Calculated properties

We ran PBEsol + transition-state theory with r2SCAN vibrations on Al3Ta (I4/mmm) (stoichiometric crystal, D022 structure) (remark: the same calculation in r2SCAN missed its lab check on diffusion in compounds; a lower path may exist) and found that its activation energy for net-transport (non-tracer) diffusion of whole formula units along the c axis at 300 °C is 4.39 eV, its common logarithm of the c-axis net-transport diffusivity (not the tracer value) of whole formula units in cm²/s at 100 °C is -58.6, its common logarithm of the c-axis net-transport diffusivity (not the tracer value) of whole formula units in cm²/s at 300 °C is -37.9 and its common logarithm of the c-axis net-transport diffusivity (not the tracer value) of whole formula units in cm²/s at 400 °C is -32.2.
We ran r2SCAN+rVV10 on Pca2₁ Hf0.5Zr0.5O2 with 3.12% Ca on cation sites, compensated by vacancies on 1.56% of O sites (biaxially strained (-3%) (111) film, one Zr16Hf15CaO63 special quasi-random supercell, monodomain state, direction 1 the long axis and direction 3 the polar axis, with P measured from fluorite) and found that its electronic (clamped-ion) part of the piezoelectric coefficient e33 is 0.60 C/m2, its internal-strain contribution to the piezoelectric constant e33 is -3.04 C/m2 and its clamped-ion elastic stiffness constant c33 is 466 GPa.
We ran r2SCAN+rVV10 on a 2-atom Rh cluster on bare TiN(100) (unreacted with the surface) (remark: this method missed its lab check) and found that its energy of the heaped or upright form less the flat-lying form is 1.85 eV.
We ran r2SCAN+rVV10//rev-vdW-DF2 on Rh(CH3C(CH2)CH3)(PF3)2* → Rh(PF3)2* + CH3C(CH2)CH3* on the Al/Rh-terminated RhAl(110) surface (remark: the same calculation in rev-vdW-DF2 missed its lab check; a bond is so stretched that an adsorbate may be little more than its pieces; no saddle was found on the path) and found that its energy of the highest point on the proposed path relative to the adsorbed reactant is 0.00 eV.
When a free-standing (100) slab, 2.32 nm thick, of Cu (#225) (number of atomic layers: 13, T: 300 K, transport axis: [011]) is calculated with DFT-r2SCAN (remark: not checked against measurements), the ballistic conductance per unit width G/W is 33.9 G₀/nm, the area-normalized ballistic conductance is 1.13 ×10¹⁵ S/m², the area-normalized ballistic conductance relative to bulk is 0.963 and the bulk-normalized conductivity (CRTA, same τ as bulk) is 0.914.
We ran ωB97X-D3(BJ) on gaseous SiMeCl3⁺ (doublet, cation of: trichloro(methyl)silane) and found that its Hirshfeld atomic charge of Si is 0.46 e, its Hirshfeld (stockholder) charge of the coordinated methyl group is 0.33 e, its Hirshfeld atomic charge of each Cl is 0.07 e, its Hirshfeld spin density on Si is 0.15, its integrated Hirshfeld spin density on the methyl group is 0.61 and its Hirshfeld spin population per Cl atom is 0.08.
When an Al atom (bonded to 4 O at 1.76 to 1.79 Å; 5.3 Å into the amorphous Al2O3 from the electrode's outer plane) in a stack of amorphous Al2O3 between W(110) electrodes is calculated with PBEsol ΔSCF on r2SCAN geometries (remark: atoms' shifts narrowly missed their lab check; one small model of the interface; the stack has a lower, rebuilt form; the oxide's binding energies are probably too high), the Al 2p CEBE (zero at E_F, scale calibrated to one measured line) is 75.38 eV.
When interstitial oxygen in amorphous InGaZnO4 quenched at 270 K/ps (at a site where it rests at charge 0 as a peroxide ion, with O bonded to Ga at 2.05 Å, and O bonded to Zn at 1.98 Å, In at 2.28 Å, In at 2.29 Å) is calculated with DFT-HSE06 (remark: a learned potential made the glass; not checked against measurements, and a related check on crystals missed; a single hole may be bound too weakly; one site in one model; includes a lasting rearrangement of the glass; a lower form of another sort isn't counted), the charge-state transition level (0/-) under the CBM is 0.85 eV, the charge-state transition level (-/2-) under the CBM is 1.56 eV, the acceptor ionization energy (0/-) is 1.68 eV and the charge-state transition level (-/2-) referenced to the VBM is 0.97 eV.